At the r²SCAN level, an O atom (bonded to 1 In, 1 Ga and 1 Zn; 2.56 Å from the defect) at an O vacancy holding one H (charge -1; as H on metal; the missing O was bonded to 1 In and 3 Ga; nearest metals Ga at 1.8 Å, Ga at 2.2 Å, In at 2.2 Å, Ga at 2.4 Å and Ga at 3.0 Å) in amorphous phase of In-Ga-Zn-O with 1:3:2 cation stoichiometry (remark: not checked against measurements; a learned potential made the glass; metals trap two of the electrons, and in HSE06 such forms are almost never as stable as charge +1; includes a lasting rearrangement of the glass; without the cell's charged background, about 0.2 eV higher per unit of positive charge; with the core hole its sign may differ) shows an initial-state O 1s binding-energy shift (relative to its element's mean in the defect-free film) of -0.21 eV and an initial-state O 1s binding-energy shift (relative to the same atom without the defect) of 0.05 eV.